| crystal | symmetry | system | functional | remark | energy of formation [eV/atom] |
|---|---|---|---|---|---|
| Sn2ZrO | Cmmm, orthorhombic | - | DFT-PBEsol | - | -0.72 |
| La2GaAlSe6 | P4/mmm | - | DFT-PBEsol | - | -1.02 |
| V6BiN2 | P312 | - | DFT-r2SCAN | doubtful: it includes the strain energy of another functional's geometry | -0.19 |
| TaScO4 | Pc, monoclinic | - | DFT-r2SCAN | - | -3.48 |
| Ti2HfPb3O9 | P4/mmm, tetragonal | - | DFT-PBE | - | -2.38 |
| ZnSnSeTe | - | atomically thin sheet | PET-OMat-S (machine-learned potential) | doubtful: it includes the strain energy of another functional's geometry | -0.31 |
| CuAuZn | Imma, orthorhombic | - | DFT-PBEsol | doubtful: it includes the strain energy of another functional's geometry | 0.06 |
| Zn3CdTe4 | Cm, monoclinic | - | DFT (LDA) | doubtful: it includes the strain energy of another functional's geometry | -0.36 |